crystal & case & functional & remark & harmonic wavenumber of the band's lowest mode [cm-1] & harmonic wavenumber of the band's highest mode [cm-1] \\
\hline
(101)-oriented alpha-cristobalite SiO$_{2}$ with 4.9 Q3 Si-OH surface sites per nm² & band of the rock of CH3 bonded to N (the 3rd highest in wavenumber of 3 such; 4 modes per cell) at the reacting site after the step O-SiMe3* + ZrCp(NMe2)3 → O-Zr(C5H5)(NMe2)2* + SiMe3(NMe2) (earlier: SiMe3(NMe2) binds at O-H and loses NMe2 as HNMe2), 1.6 nm² supercell & r2SCAN+rVV10 & such values missed their lab check in r2SCAN+rVV10; the product may have lower forms & 1071 & 1102 \\